DFT results

Within BEEF-vdW, on RPBE's structures, an Al2Co3Ge4(0001) slab (P-3m1, no. 164) (slab: large) is found to have an adsorption energy of COOH by BEEF-vdW of -0.38 eV, an adsorption energy of HCOO by BEEF-vdW of -0.85 eV and an adsorption energy of COOH less that of HCOO by BEEF-vdW of 0.47 eV.

a NiPSe(100) slab (P213, no. 198) (slab: large) was studied in BEEF-vdW, on RPBE's structures, where its adsorption energy of COOH by BEEF-vdW equals -0.49 eV, its adsorption energy of HCOO by BEEF-vdW equals -0.72 eV and its adsorption energy of COOH less that of HCOO by BEEF-vdW equals 0.24 eV.